Simulation summary

cubic indium(III) oxide, fluorine in an interstitial position paired with a germanium substitutional on indium, charge 0, on the In site with 6 O at 2.18 Å
functional: r²SCAN
Bader charge of In (one atom 4.3 Å from the defect's centre): 1.98 e
Bader charge of In (one atom 5.6 Å from the defect's centre): 1.94 e

clean a-InGaZnO<sub>4</sub> slab, surface In atom (bonded to 4 O; 0.7 Å below the adsorbate-free surface's top heavy atom) beside reacted GaEt3 (split into C4H10Ga (on O) and C2H5 (on Ga)), coverage 0.86 per nm²
functional: r2SCAN on r2SCAN+rVV10 geometries
remark: one small patch, and a learned potential made the glass; other products may be lower
Bader charge of In (ground state): 1.82 e
Bader charge of In (with the core hole, counting its charge): 2.21 e